Calculated properties

crystal, symmetry, system, theory, remark, result
free-standing (001) slab of tetragonal (P42/nmc) HfO2 with 2 cation layers, -, "planes indexed using lattice constants 3.6, 3.6, 5.2 Å, after adsorption of 2 H2O on each face of the 25 Å² cell", r²SCAN+rVV10, not checked against measurements; it may have no barrier to the lower form; sensitive to the arrangement of H; only metastable, mean bond length in cation layer 1 (counted from the face with the higher vacuum level) 2.171 Å; mean bond length in cation layer 2 (counted from the face with the higher vacuum level) 2.155 Å
amorphous In-Ga-Zn oxide (In:Ga:Zn = 1:3:2), -, "O vacancy with one H 3.6 Å away (charge 0; as H on metal; the missing O was bonded to 1 Ga and 3 Zn; the metals nearest to the vacant site are Zn at 1.4 Å, Ga at 1.8 Å, Ga at 3.2 Å, Zn at 3.4 Å and Ga at 3.6 Å)", r²SCAN, not checked against measurements; a learned potential made the glass; this form is never the stable one in HSE06, "standard deviation of the whole ESR pattern from In, Ga and H hyperfine splittings 63.2 mT; standard deviation of the whole ESR pattern from In, Ga and H hyperfine splittings (without the nucleus that adds most) 4.3 mT; participation ratio of the spin (as a share of a cell of about 170 atoms) 0.035"
interstitial H near the interface of amorphous La2O3 on amorphous HfO2, -, "5.3 Å into the amorphous La2O3 from interface 2, bonded to 1 La + 1 O at charge +1, bonded to 3 La at charge -1", HSE, "one site in one model; a metastable level; includes a wider rearrangement of the stack; the H stays a proton, with its electrons on the stack's own atoms; this method missed its lab check", transition level above valence band of amorphous La2O3 (+1/0) 3.97 eV; transition level below conduction band of amorphous La2O3 (+1/0) 0.75 eV; transition level above valence band of amorphous HfO2 (+1/0) 4.68 eV; transition level below conduction band of amorphous HfO2 (+1/0) 0.87 eV; transition level above valence band of amorphous La2O3 (0/-1) 1.93 eV; transition level below conduction band of amorphous La2O3 (0/-1) 2.80 eV
wurtzite AlN, P63mc, "Cr on Al's site, net spin 1 μB at charge +2 and 2 μB at charge +1", HSE, "such barriers missed their lab check, and real ones can be far lower", classical capture barrier from the configuration-coordinate curves (hole capture at charge +1) 0.12 eV; Marcus capture barrier (hole capture at charge +1) 0.12 eV
Nb2O5 glass, -, "one triplet O2 molecule, site of lowest insertion energy in one supercell, nearest atom of the unperturbed glass 2.36 Å from its center, tightest contact O–O 2.69 Å, thermal motion neglected", r²SCAN+rVV10, a learned potential made the glass; the search can miss sites where the gas takes an electron or reacts, Bader charge of the molecule -0.04 e; share of the free molecule's spin that stays on it 0.97; bond length in the molecule 1.223 Å; largest displacement of an atom of the glass 0.27 Å; strain energy of the glass 0.09 eV
amorphous In-Ga-O with In:Ga = 2:1, -, "O atom (bonded to 2 In and 1 Ga; 3.19 Å from the defect) at an O vacancy (charge +2; the missing O was bonded to 1 In and 2 Ga; nearest metals Ga at 2.1 Å, Ga at 2.2 Å, In at 2.3 Å, Ga at 3.2 Å and In at 3.5 Å)", r²SCAN, "not checked against measurements; a learned potential made the glass; without the cell's charged background, about 0.2 eV higher per unit of positive charge; with the core hole its sign may differ", initial-state O 1s binding-energy shift (relative to its element's mean in the defect-free film) -0.54 eV; initial-state O 1s binding-energy shift (relative to the same atom without the defect) 0.18 eV
the gas-phase oxidative addition Cu(hfac) + SiH2Cl2 → Cu(SiH2Cl)(hfac)Cl, -, hfac: hexafluoroacetylacetonate, ωB97X-D3(BJ), "a species has a lower, rearranged form; a species is a high-lying triplet, not what would really form", reaction entropy at 298 K and 1 bar -141.9 J/(mol K); zero-point contribution to the reaction enthalpy -3.2 kJ/mol
molecule of O2 occupying an interstice of the amorphous Ga2O3 network, -, mean over sites beside voids, r²SCAN, a learned potential made the glass; not checked against measurements; only 4 of 8 sites gave a value; it may sooner change its charge at most sites; a lower hop is often missed; one hop doesn't show how mobile it is; the sites that gave a value needn't be typical, "lowest single-hop barrier (charge 0, O2 moves to another place) 2.61 eV"
gaseous AlCl(OH)2, -, name: chlorodihydroxoaluminium, binary-encounter-Bethe (BEB) theory on G0W0 levels//ωB97X-D3(BJ), not checked against measurements, total electron-impact ionization cross section at 200 eV 7.71 Å²; total electron-impact ionization cross section at 500 eV 4.61 Å²; total electron-impact ionization cross section at 1000 eV 2.81 Å²
otherwise H-capped (11-20) surface of the 4H polytype of SiC, -, "reaction SiCl2(g) + CH3* → CH2(SiHCl2)* (insertion in a surface bond) at a surface Si atom, an adjacent C capped with H, A_cell = 1.07 nm²", HSE06-D3(BJ)//r²SCAN+rVV10 with a CCSD(T) cluster correction, not checked against measurements, adsorption energy before reaction (negative if bound) -0.66 eV; reaction energy (from the separated reactants to the product) -1.92 eV
Mg at the coincidence interface of Ir(111) with Ta-terminated WC-type TaN(0001), -, "one solute atom per 1.02 nm², matched at 16:13 surface cells, rotated by 13.9°, TaN strained by 2.7% and 2.7%", r²SCAN, "not checked against measurements; an idealized interface, with no sites tried inside the TaN; the host has moments that may be an artifact; the conductor would break within itself first", free-surface segregation energy from a substitutional site in bulk Ir (negative if bound) (solute on the Ir fracture surface) -0.92 eV
amorphous InGaZnO4 quenched at 270 K/ps, -, "O atom (neighbours Ga at 1.85 Å (which has 4 O), Ga at 1.85 Å (4 O), In at 2.26 Å (5 O); 2.37 Å from the defect) at an O vacancy (charge +2; the missing O was bonded to 2 Ga and 1 Zn; nearest metals Ga at 2.1 Å, Ga at 2.7 Å, Zn at 2.7 Å, Ga at 3.4 Å and Zn at 3.9 Å), broadened by 1 eV, energy scale aligned to the experimental peak of ZnO", r²SCAN with half a core hole, not checked against measurements; a learned potential made the glass, peak cross-section of the O K-edge absorption (1st of 3 peaks) 1.19 Mb; peak cross-section of the O K-edge absorption (2nd of 3 peaks) 0.75 Mb; peak cross-section of the O K-edge absorption (3rd of 3 peaks) 0.50 Mb
otherwise clean InAs(110) surface, -, "reaction In(CH3)2* → InCH3* + CH3(g) (desorption of a radical) at a surface As atom, 1.57 nm² surface cell", rev-vdW-DF2//r²SCAN+rVV10, not checked against measurements; includes a rearrangement of the surface, desorption energy 2.20 eV
reactant complex of the gas-phase protolysis Cu(iPr-amd) + HN(CH3)2 → Cu(N(CH3)2) + HiPr-amd, -, "singlet; HiPr-amd: N,N'-diisopropylacetamidine, iPr-amd: N,N'-diisopropylacetamidinate", ωB97X-D3(BJ), -, entropy at 298 K and 1 bar relative to the separated reactants -170.3 J/(mol K); total Hirshfeld charge on the first reactant's atoms -0.19 e
titanium disilicide (TiSi2), "Cmcm, No. 63", "free-standing 4.96 nm thick (010) film, 36 atomic layers, Si termination top and bottom, bulk-truncated d_12(Si–Ti) = 1.99 Å", r²SCAN, this method missed its lab check on elements' work functions, work function 5.19 eV
hydroxyl-terminated bixbyite Y2O3(111) with 3.1 bridging OH groups per square nanometer, -, "surface Y atom (bonded to 5 O, and to Cl of the adsorbate; 1.5 Å below the adsorbate-free surface's top heavy atom; one of 3 alike) beside reacted SiMe3Cl (split into C3H9Si (on O) and Cl (on Y)), adsorbate coverage of 0.52 per nm²", r²SCAN+rVV10, other products may be lower, shortest bond length Y-O 2.25 Å; longest bond length Y-O 2.33 Å; bond length Y-Cl (to the adsorbate) 2.98 Å
amorphous In-Zn-O with In:Zn = 5:1, -, "H atom (neighbours In at 1.82 Å (which has 5 O); nearest O at 2.61 and 2.76 Å) at an O vacancy holding one H (charge -1; as H on metal; the missing O was bonded to 3 In; nearest metals In at 1.7 Å, In at 1.9 Å, In at 2.3 Å, Zn at 3.0 Å and In at 3.8 Å)", HSE06 on r²SCAN geometries, "such values missed their lab check, which had only other elements; a learned potential made the glass; it may ionize in a larger cell; metals trap two of the electrons, and in HSE06 such forms are almost never as stable as charge +1", quadrupole coupling C_Q of ²H 0.043 MHz; field-gradient asymmetry η 0.03
"Tb-doped m-HfO2 (P21/c), 18.8 cat% Tb, with 4.69% compensating O vacancies", -, "fully relaxed, single Hf26Tb6O61 SQS", HSE06 on r²SCAN+rVV10 geometries, not checked against measurements; the polar phase is strongly distorted; 4f levels left out, highest filled level relative to the polar Pca21 phase's (aligned at the anions) -0.08 eV; lowest empty level relative to the polar Pca21 phase's (aligned at the anions) -0.37 eV
gas-phase dissociative electron attachment e⁻ + NbF5(NMe3) → NbF4(NMe3) + F⁻, -, -, ωB97M-V//ωB97X-D3(BJ), not checked against measurements, thermochemical threshold energy at 0 K 1.96 eV
monoclinic zirconium(IV) oxide, "P21/c, No. 14", "nearest-neighbor Ta_Zr–Cl_O pair, charge 0, spin 1, on the O site with 3 Zr at a mean 2.09 Å, about C1 symmetry, nucleus: Ta with 6 O at 2.10 to 2.22 Å and 1 Cl at 2.36 Å, part of the defect and with the most spin", DD-PBE0 on HSE06 geometries, -, net spin on the atom (in its Voronoi cell) 1.177 electrons
α-quartz silicon(IV) oxide, -, "nearest-neighbor K_i–C_O pair, charge 0, spin 1/2, about C1 symmetry, nucleus: Si with 3 O at 1.61 to 1.62 Å and 1 C at 1.82 Å, 1.82 Å from the atom with the most spin", r²SCAN on HSE06 geometries, the isotropic part lacks core polarization, isotropic ²⁹Si hyperfine coupling a 46.2 MHz; axial ²⁹Si hyperfine coupling b (A∥ = a + 2b) -1.15 MHz
amorphous In-Ga-Zn oxide (In:Ga:Zn = 2:1:1), -, "O atom (bonded to 2 In and 1 Ga; 2.26 Å from the defect) at an O vacancy holding two H (charge +2; as one H on metal and a hydroxyl; the missing O was bonded to 1 In, 2 Ga and 1 Zn; nearest metals Ga at 1.7 Å, Zn at 2.0 Å, In at 2.2 Å, Ga at 2.9 Å and In at 3.8 Å)", LAK on r²SCAN geometries, "such values missed their lab check; a learned potential made the glass; the sign means little, as η is near 1", quadrupole coupling C_Q of ¹⁷O -3.78 MHz
reaction AlH3(N(CH3)3)* → AlH3* + N(CH3)3* on Al/Ir-terminated IrAl(110) precovered with 9.8 F per nm², -, surface cell area 1.02 nm², harmonic transition-state theory on r²SCAN+rVV10//rev-vdW-DF2, "the same calculation in rev-vdW-DF2 missed its lab check on clean surfaces' barriers; the layer has a lower arrangement that the search missed; the surface itself rearranges; counts from the reactant's rearranged layer; the search may have missed a lower arrangement of the layer; may include a further rebuilding of the surface; no saddle was found on the path; may be too fast, as any rise to the separated fragments isn't counted", "log10 of the reaction probability per collision from the gas (300 °C, if the layer doesn't block it) 0.0"
bare β-Si3N4(0001), -, "O atom (bonded to H and C; donating an H bond to N) of intact adsorbed HCOOH, coverage 0.67 per nm²", r²SCAN+rVV10, "the surface is metastable, as it has a lower form; at best metastable, as a reacted form is lower", bond length O-H 0.97 Å; bond length O-C 1.37 Å; hydrogen-bond length from H to its acceptor (donated to N) 2.35 Å; height above the adsorbate-free surface's top heavy atom 1.4 Å
Zn4SeS3, P-43m, "H on S's site, an ordered alloy", DD-RSH-CAM, this method missed its lab check, highest stable charge 1 e; lowest stable charge -1 e
"CH3O* on CO-precovered Mo(110), 7.1 CO nm⁻²", -, surface cell area 1.12 nm², r²SCAN+rVV10//rev-vdW-DF2, the same calculation in rev-vdW-DF2 missed its lab check on clean surfaces, "formation energy (against CH4(g), H2O(g) and H2(g)) -0.57 eV; change in adsorption energy from the clean surface (positive if weaker) 0.00 eV"
"Ir(CH2CHCH2)(CO)3* on CH2CHCH2-precovered Ir(111), 3.1 CH2CHCH2 nm⁻²", -, surface cell area 1.61 nm², r²SCAN+rVV10//rev-vdW-DF2, the same calculation in rev-vdW-DF2 missed its lab check on clean surfaces; a bond is so stretched that an adsorbate may be little more than its pieces; a ligand is bound by another atom than usual; an adsorbed state may be short-lived; it may split as it lands, change in adsorption energy from the clean surface (positive if weaker) 0.83 eV
the gas-phase addition Mo((CH3)3CN)2Cl2 + N2H4 → Mo((CH3)3CNH)((CH3)3CN)(NH2NH)Cl2, -, -, ωB97X-D3(BJ), -, Hirshfeld charge on the Mo in the first reactant 0.70 e; H-N distance (reacting bond in the second reactant) 1.02 Å; H-N Mayer bond order (reacting bond in the second reactant) 0.99
wurtzite Al0.67Sc0.33N(0001) thin-film capacitor with its top and bottom Pt(111) electrodes shorted together, -, "8 cation planes thick, ordered alloy with zigzag chains of the rarer cation, fcc Pt strained to fit the film, single domain, with 1/3 O added for each outermost cation at its top interface, polarized toward the top interface", r²SCAN+rVV10, not checked against measurements; an interface reacted, shift of the top interface's electron barrier from the stoichiometric interface's -1.29 eV
coherently strained Al0.25Ga0.75N on GaN(0001), -, Ga atom (bonded to 1 H at 1.67 Å and 3 N at 1.92 to 1.93 Å; bonded to the added H; 0.9 Å into the GaN from the interface at the Ga face (0001) of GaN) at an N vacancy with added H (charge 0; 0.9 Å into the GaN from the interface at the Ga face (0001) of GaN) in a stack, HSE06 ΔSCF, atoms' shifts narrowly missed their lab check; one small model of the interface; the alloy is an ordered stand-in, core-level Ga 2p binding-energy shift (relative to the same atom without the defect) 0.33 eV
gaseous iPr-amd, -, "name: the neutral radical of the N,N'-diisopropylacetamidinato ligand", G0W0@ωB97X-D3(BJ)//ωB97X-D3(BJ), not checked against measurements, "binding energy of occupied level 13 (counted from the highest, with levels of like energy grouped) 14.3 eV; binding energy of occupied level 14 (counted from the highest, with levels of like energy grouped) 14.8 eV; binding energy of occupied level 15 (counted from the highest, with levels of like energy grouped) 15.3 eV; binding energy of occupied level 16 (counted from the highest, with levels of like energy grouped) 15.5 eV; binding energy of occupied level 17 (counted from the highest, with levels of like energy grouped) 15.7 eV; binding energy of occupied level 18 (counted from the highest, with levels of like energy grouped) 16.8 eV"
platinum dialuminide (PtAl2), "Fm-3m, No. 225", Co_Al center, r²SCAN, -, Bader charge of Co 0.37 e; magnetic moment of Co 1.99 μB; relaxation volume -2.2 Å³; shortest Co-Pt distance 2.55 Å; shortest Co-Al distance 2.91 Å